crystal; system; theory; remark; kt^2 [%]
wurtzite-type GaN with beryllium substituted on 4.17% and hafnium on 4.17% of the cation sites; relaxed lattice parameters and positions (zero stress), one Ga44Be2Hf2N48 SQS, no configurational averaging; DFT-LDA; not checked against measurements; 1.9
wurtzite GaN with As on 4.17% of the anion sites; stress-free, Ga48N46As2 cell; r2SCAN+rVV10; not checked against measurements; 1.6
wurtzite ZnO with yttrium substituted on 12.5% of cation sites and a compensating cation-vacancy concentration of 6.25% of cation sites; relaxed lattice parameters and positions (zero stress), one Zn39Y6O48 SQS, no configurational averaging; r²SCAN; not checked against measurements; 11.2
wurtzite Al0.67Sc0.33N with Ca on 4.17% of the cation sites and Hf on 4.17% of the cation sites; stress-free, one quasi-random Al28Sc16Hf2Ca2N48 cell; GGA-PBEsol; the same calculation in r2SCAN+rVV10 missed its lab check; 26.7
wurtzite ZnO:Li (4.17% of cation sites) with compensating O vacancies (2.08% of O sites); relaxed lattice parameters and positions (zero stress), one Zn46Li2O47 SQS, no configurational averaging; DFT-LDA; not checked against measurements; 7.8
wurtzite-type ZnO with cadmium substituted on 8.33% of the cation sites; (0001) film, biaxial strain ε = -1%, one quasi-random cation arrangement in a Zn44Cd4O48 cell; GGA-PBEsol; "not checked against measurements; the gap is narrow, which makes responses unsure"; 5.7
wurtzite ZnO with Sc on 8.33% of the cation sites and compensating vacancies on 4.17% of the cation sites; stress-free, one quasi-random Zn42Sc4O48 cell; r2SCAN+rVV10; "not checked against measurements; functionals disagree widely"; 16.6
wurtzite-type ZnS with magnesium substituted on 4.17% of the cation sites; relaxed lattice parameters and positions (zero stress), one Zn46Mg2S48 SQS, no configurational averaging; r2SCAN+rVV10; not checked against measurements; 0.5
wurtzite ZnO with S on 8.33% of the anion sites; stress-free, Zn48O44S4 cell; r²SCAN; not checked against measurements; 6.9